r2SCAN+U predicts that V2SiO5 in Fddd, orthorhombic has a Neel temperature of 205 K, a mean field temperature of 501 K, a Curie Weiss temperature of -377 K, a magnon bandwidth of 145 meV, a fastest magnon speed of 38 km/s and a slowest magnon speed of 16 km/s. r2SCAN meta-GGA gives Li3CrH7 in Cm, monoclinic a calculated band gap of 2.96 eV. r2SCAN meta-GGA predicts that Ca2Rh3P3 in Pmmn, orthorhombic has a mean interband ε2 from 800 to 2500 nm of 29. r2SCAN meta-GGA gives Mg8Pt6Sb in R-3, rhombohedral a states at the Fermi level of 0.41 per eV per atom. HSE06 hybrid DFT gives Ca2Zn2Sb3 in C2/m a calculated least direct gap of 0.51 eV, a calculated band gap with spin-orbit coupling of 0.37 eV and a calculated least direct gap with spin-orbit coupling of 0.42 eV. HSE06 hybrid DFT predicts that BiMgIO6 in P312 has a calculated least direct gap of 3.08 eV, a calculated band gap with spin-orbit coupling of 2.47 eV and a calculated least direct gap with spin-orbit coupling of 2.49 eV. r2SCAN meta-GGA gives Mg4Pd2In in P63/mmc, hexagonal a states at the Fermi level per eV per atom of its element (Pd 4d) of 0.13, a states at the Fermi level per eV per atom of its element (In 5s) of 0.046 and a states at the Fermi level per eV per atom of its element (In 5p) of 0.67. r2SCAN+SOC gives RbAuBr6 in P-1, triclinic a valence spin splitting of 0.00 meV, a valence spin splitting coefficient α of 0.00 eV Å, a conduction spin splitting of 0.00 meV and a conduction spin splitting coefficient α of 0.00 eV Å. r2SCAN+rVV10 gives C11H13NO3S in P-1 a mean Bader charge (C) of 0.33 e, a mean Bader charge (H) of 0.09 e, a mean Bader charge (O) of -1.18 e, a mean Bader charge (N) of -1.30 e and a mean Bader charge (S) of 0.05 e. r2SCAN meta-GGA gives Mg2Ir3Al9 in Cmcm, orthorhombic a bulk modulus of 127 GPa. r2SCAN meta-GGA gives Li2ZnGe in P63/mmc, hexagonal a plasma frequency of 2.71 eV, a rms Fermi velocity of 7.35 ×10⁵ m/s, a resistivity times mean free path of 50.4 ×10⁻¹⁶ Ω m², a lowest plasma frequency of 1.59 eV, a highest plasma frequency of 3.12 eV and a resistivity times mean free path along best axis of 37.6 ×10⁻¹⁶ Ω m². r2SCAN meta-GGA gives ordered Zr3In0.5Ga0.5 in P4/mmm, tetragonal a states at the Fermi level of 0.68 per eV per atom. r2SCAN+rVV10 shifted to the HSE06 gap gives Pb(SeH)Br in C2/m, monoclinic a refractive index at 589 nm (at 18° from a) of 2.50, a refractive index at 589 nm (at 44° from c) of 2.67 and a refractive index at 589 nm (along b) of 2.72. r2SCAN meta-GGA predicts that Ra2LaPaO6 in C2/m, monoclinic has an electron density of states mass of 25 m_e, an effective density of conduction states at 300 K of 3.1e+21 per cm³, a distance to the next conduction band of 0.43 eV, a hole mass of 1.3 m_e, a hole density of states mass of 1.4 m_e and an effective density of valence states at 300 K of 4.3e+19 per cm³. r2SCAN+rVV10 predicts that Sr4As2O in I4/mmm, tetragonal has a bulk modulus of 53 GPa. r2SCAN meta-GGA predicts that HfTi2Nb in P4/mmm, tetragonal has a volume of 19.0 Å³ per atom. r2SCAN+U gives Na2UMoO6 in P21/c, monoclinic a mean electron effective mass of 2.10 electron masses. r2SCAN meta-GGA gives Pd5Pt3 in I-4m2 a net magnetic moment of 0.30 μB per atom. r2SCAN meta-GGA predicts that Mg4NiPt5 in P4/mmm, tetragonal has a states at Fermi level with spin-orbit coupling of 0.44 per eV per atom and a cohesive energy with spin-orbit coupling of 4.41 eV/atom. r2SCAN meta-GGA predicts that Y3RuCu2 in P4/mmm, tetragonal has a field gradient Vzz (Ru) of 2.84 ×10²¹ V/m², a field gradient's asymmetry (Ru) of 0.00, a quadrupole coupling size (Ru) of 31.6 MHz, a highest NQR line (Ru) of 9.48 MHz, a field gradient Vzz (Cu) of -0.54 ×10²¹ V/m² and a field gradient's asymmetry (Cu) of 0.00. r2SCAN meta-GGA predicts that KCd2Zn2As2P in R-3m, rhombohedral has a formation energy of -0.36 eV per atom. HSE06 hybrid DFT gives ferric fluoride in P6/mmm, hexagonal a calculated least direct gap of 5.06 eV. r2SCAN+U+rVV10 gives GaTiSnCl6 in C2, monoclinic a site moments (Ti) of 0.83 μB. r2SCAN meta-GGA predicts that Ca4PdN in C2/c has a field gradient Vzz (N) of -0.89 ×10²¹ V/m², a field gradient's asymmetry (N) of 0.60, a quadrupole coupling size (N) of 0.440 MHz and a highest NQR line (N) of 0.396 MHz. r2SCAN meta-GGA gives BaZn3F9 in P6/mmm, hexagonal an absorption of a small sphere in water (400 to 700 nm) of 3.3 μm²/μm³ and an absorption of a small sphere in water (700 to 1350 nm) of 19 μm²/μm³. r2SCAN+rVV10 gives Hf2SbTe2 in R-3m, rhombohedral an electrons per atom (filled shells, Hf 5d) of 3.0, an electrons per atom (filled shells, Sb 5s) of 1.5, a band centre from the Fermi level (filled shells, Sb 5s) of -10.66 eV, an electrons per atom (filled shells, Sb 5p) of 3.8, a band centre from the Fermi level (filled shells, Sb 5p) of -3.96 eV and an electrons per atom (filled shells, Te 5s) of 1.8. r2SCAN+rVV10 gives PaPo2 in Immm, orthorhombic a calculated band gap with spin-orbit coupling of 0.00 eV. HSE06 hybrid DFT predicts that Na2LiMn(CO3)(PO4) in P21/m, monoclinic has a calculated band gap of 5.22 eV. r2SCAN meta-GGA predicts that AuCu3-type ThSn3 has an interband ε2 (0.5 eV) of 74, an interband ε2 (0.75 eV) of 31, an interband ε2 (1 eV) of 21, an interband ε2 (1.25 eV) of 17, an interband ε2 (1.5 eV) of 17 and an interband ε2 (2 eV) of 27. r2SCAN meta-GGA predicts that YAgAs2 in I4/mmm has a mean interband ε2 from 800 to 2500 nm of 11. r2SCAN meta-GGA predicts that Sr12Ga6Sn in Im-3, cubic has a nearest neighbours (Ga–Ga) of 2.51 Å, a nearest neighbours (Sr–Ga) of 3.20 Å and a nearest neighbours (Sr–Sn) of 3.91 Å. HSE06 hybrid DFT gives Sr3WN3 in P63/m, hexagonal a calculated band gap of 0.00 eV.